Simulation summary

Compound; Method; Remark; Result
the reaction Co(CH3NC(CH3)NCH2)* → Co* + CH3NC(CH3)NCH2* on Al/Co-terminated CoAl(110); harmonic transition-state theory on RPBE//rev-vdW-DF2; the program warned about an electronic state; "lg(k_fwd/s⁻¹) at 200 °C 2.6; lg(k_fwd/s⁻¹) at 300 °C 4.4; lg(k_fwd/s⁻¹) at 400 °C 5.7"
H-transfer step from adsorbed CHOH to the Ru(10-15) surface, CHOH* → COH* + H*; harmonic transition-state theory on RPBE//rev-vdW-DF2; -; "lg(k_fwd/s⁻¹) at 200 °C 10.3; lg(k_fwd/s⁻¹) at 300 °C 10.8; lg(k_fwd/s⁻¹) at 400 °C 11.2; log10 kb (s⁻¹ per site, unit coverages) at 300 °C 6.6"
dissociation of adsorbed CH3NH into adsorbed CH3N and H on the Co/Si-terminated CoSi2(110) surface; harmonic transition-state theory on optB88-vdW//rev-vdW-DF2; the same calculation in rev-vdW-DF2 missed its lab check on barriers; "lg(k_fwd/s⁻¹) at 200 °C 3.1; lg(k_fwd/s⁻¹) at 300 °C 4.9; lg(k_fwd/s⁻¹) at 400 °C 6.2; log10 kb (s⁻¹ per site, unit coverages) at 300 °C 3.6"
the reaction Al(EtCp)Cl2* → AlCl2* + (EtCp)* on Al-terminated RuAl(100); harmonic transition-state theory on optB88-vdW//rev-vdW-DF2; the same calculation in rev-vdW-DF2 missed its lab check on barriers; "lg(k_fwd/s⁻¹) at 200 °C 2.4; lg(k_fwd/s⁻¹) at 300 °C 4.4; lg(k_fwd/s⁻¹) at 400 °C 5.8; log10 kb (s⁻¹ per site, unit coverages) at 300 °C 6.6; log10 of the probability of reaction per surface impingement from the gas at 300 °C 0.0"